β-Ga2O3, Cu-on-Ga substitution, charge +1, spin 3/2, on the Ga site with 6 O at a mean 2.00 Å, about Cs symmetry, nucleus: Cu with 6 O at 1.94 to 2.03 Å, part of the defect and with the most spin; r2SCAN on HSE06 geometries; net spin within the atom's Voronoi cell 1.024 electrons
diffusion of the N vacancy along the (10-12) twin boundary in WC-type TaN; r2SCAN (remark: not checked against measurements); energy barrier to migration along [1-210] 2.51 eV; energy barrier to migration along [10-1-1] 3.94 eV; lowest-direction migration energy relative to bulk -1.81 eV; migration barrier in the easiest direction minus the bulk's, plus the segregation energy -3.73 eV